Computed values

- V₃In₃N₈ in Pm, #6, biaxially strained by +3.6% in the (001) plane: LDA electron band mass 0.92 m₀
- ZnCd₂MgO₄ in Pm, #6: PBEsol+D3(BJ) electron band mass 0.12 m₀